{"formula": "Cd7 Mg1 O8", "sg": "P3m1", "xc": "r2SCAN", "density [g/cm³]": 6.23, "energy above competing phases [meV/atom]": 89, "cohesive energy [eV/atom]": 3.38}
{"formula": "Br2 Po1", "sg": "P21/c", "xc": "r2SCAN+rVV10", "density [g/cm³]": 6.01, "energy above competing phases [meV/atom]": 74, "cohesive energy [eV/atom]": 2.17}
{"formula": "NaCa2ScO4", "sg": "Fmm2", "xc": "r2SCAN", "density [g/cm³]": 3.43, "cohesive energy [eV/atom]": 5.69}
{"formula": "NaTi2N3", "sg": "Cmc21", "xc": "r2SCAN", "density [g/cm³]": 3.31, "cohesive energy [eV/atom]": 5.56}
{"formula": "Ca1 Ge3 Pt1", "sg": "I4mm", "xc": "r2SCAN", "density [g/cm³]": 7.60, "energy above competing phases [meV/atom]": 38, "cohesive energy [eV/atom]": 4.47, "states at Fermi level [per eV per atom]": 0.28}
{"formula": "SrPtP", "sg": "P63/mmc", "xc": "r2SCAN", "density [g/cm³]": 7.89, "energy above competing phases [meV/atom]": 18, "cohesive energy [eV/atom]": 4.86, "states at Fermi level [per eV per atom]": 0.50}
{"formula": "stannite Cu2HgGeS4", "experiment": "density 5.5339 g/cm³ (low-temperature tetragonal, calculated from X-ray cell)", "xc": "r2SCAN", "density [g/cm³]": 5.52, "energy above competing phases [meV/atom]": -1, "cohesive energy [eV/atom]": 3.37}
{"formula": "Cl1 H1 Ti1", "sg": "Pmmn", "xc": "rev-vdW-DF2", "density [g/cm³]": 3.07, "energy above competing phases [meV/atom]": 185, "states at Fermi level [per eV per atom]": 0.73}
{"formula": "Hf3Ge2", "sg": "P4/mbm", "xc": "r2SCAN", "density [g/cm³]": 12.06, "energy above competing phases [meV/atom]": -15, "cohesive energy [eV/atom]": 6.13, "states at Fermi level [per eV per atom]": 0.61}
{"formula": "Si1 Y2 Zn3", "sg": "P3m1", "xc": "r2SCAN", "density [g/cm³]": 5.69, "energy above competing phases [meV/atom]": 36, "cohesive energy [eV/atom]": 3.44, "states at Fermi level [per eV per atom]": 0.33}
{"formula": "O6 Sb2 Ti1", "sg": "P3", "xc": "r2SCAN+rVV10", "density [g/cm³]": 5.49, "energy above competing phases [meV/atom]": 100, "cohesive energy [eV/atom]": 5.14}
{"formula": "Na3BiO4", "sg": "P2/c", "xc": "r2SCAN+rVV10", "density [g/cm³]": 5.56, "cohesive energy [eV/atom]": 3.74}
{"formula": "In1 Lu2 Sc1", "sg": "P4/mmm", "xc": "r2SCAN", "density [g/cm³]": 8.36, "energy above competing phases [meV/atom]": 29, "cohesive energy [eV/atom]": 4.08, "states at Fermi level [per eV per atom]": 0.69}
{"formula": "Ac1 Bi2 Li3", "sg": "P-3m1", "xc": "r2SCAN", "density [g/cm³]": 7.08, "energy above competing phases [meV/atom]": -26, "cohesive energy [eV/atom]": 3.02}
{"formula": "Al3 Cu1 La1", "sg": "I4mm", "xc": "r2SCAN+rVV10", "density [g/cm³]": 4.84, "energy above competing phases [meV/atom]": -30, "cohesive energy [eV/atom]": 4.43, "states at Fermi level [per eV per atom]": 0.27}
{"formula": "Li1 Rh1 Se2", "sg": "R-3m", "xc": "r2SCAN", "density [g/cm³]": 6.04, "energy above competing phases [meV/atom]": 57, "cohesive energy [eV/atom]": 3.83}